Task: estimate the sX-LDA result for the (11-20) face of hexagonal scandium polonide (ScPo) (P63/mmc, #194) (thickness t = 8.0 Å) (remark: doubtful: this k-mesh is coarse for a metal).
Answer: VBM depth below vacuum 3.7 eV

Task: estimate the LDA result for Hf substituting for Y (site 2 of 2) in monoclinic Y3Zn2Ga4 (C2/m, #12) (1 out of 9).
Answer: electronic density of states near the Fermi level (within about 0.4 eV) 0.477 states/eV per atom

Q: What does r²SCAN+SOC give for Sc substituting for Al (site 3 of 4) in triclinic GaAl2N2P (P1, #1) (1 out of 8) (remark: doubtful: it includes the strain energy of another functional's geometry)?
A: The substitutional energy is -1.5 eV.

Task: estimate the HSE06 result for monoclinic Ca2Ag3AuGe2S4Se4 (P2, #3).
Answer: theoretical VBM–CBM gap 1.6 eV

Task: estimate the r²SCAN+D3(BJ) result for a nanosheet of 3R-indium(II) selenide (2-layer-thick film).
Answer: VBM depth below vacuum 5.9 eV

Task: estimate the PET-OMat-S (machine-learned potential) result for the (11-20) surface of AuBi2Te (R-3m) (4.2 Å film).
Answer: γ_surf 0.2 J/m²

Q: What does LDA give for hexagonal Ti3Ni13 (P-6m2, #187)?
A: The electronic density of states near the Fermi level (within about 0.4 eV) is 1.148 states/eV per atom, the spin polarization P close to the Fermi level is -9.13 % and the largest atomic spin magnetic moment is 0.269 μ_B.

Q: What does PBEsol give for Y substituting for U in tetragonal LiUN2 (I41/amd, #141) (x_Y = 25%)?
A: The a-axis lattice constant is 4.336 Å, the c-axis lattice parameter is 10.89 Å, the avg. dopant–NN distance (6 neighbors) is 2.353 Å and the volumetric strain based on volume per atom is -0.551 %.

Task: estimate the PBEsol result for rhombohedral Ba2La2CoTe2O12 (R-3, #148).
Answer: modulus of rigidity (Hill average) 43.90 GPa, VRH-averaged elastic modulus E 115.8 GPa, C11 183.2 GPa, C12 104.8 GPa, C13 62.03 GPa and C33 151.6 GPa

Task: estimate the HLE17 result for the (110) face of monoclinic OsRuP4 (P2/m, #10) (thickness t = 7.5 Å).
Answer: work function Φ 5.9 eV

Q: What does HISS give for orthorhombic Ba2ZnBi2 (Cmc21, #36)?
A: The theoretical VBM–CBM gap is 0.5 eV.

Q: What does r²SCAN give for the (100) face of orthorhombic V3W2Mo3 (Immm, #71) (thickness t = 7.7 Å)?
A: The electronic density of states near the Fermi level (within about 0.2 eV) is 0.864 states/eV per atom.

Q: What does HISS+SOC give for Bi2Sb2Se3Te3 (P2/m) (remark: doubtful: the gap is so narrow that the bands may be crossed or inverted)?
A: The theoretical minimum direct energy gap is 0.151 eV.

Task: estimate the HSE06 result for the (11-20) face of rhombohedral Cu4GaTe5 (R3m, #160) (thickness t = 8.3 Å).
Answer: work function Φ 5.3 eV

Q: What does HSE06 give for rhombohedral MgYSc2Zn4 (R-3m, #166)?
A: The electronic density of states near the Fermi level (within about 0.2 eV) is 0.516 states/eV per atom.

Task: estimate the rigid-ion Morse (force field) result for the (100) face of orthorhombic SrMg2O3 (Immm, #71) (thickness t = 10.0 Å).
Answer: γ_surf 1.3 J/m²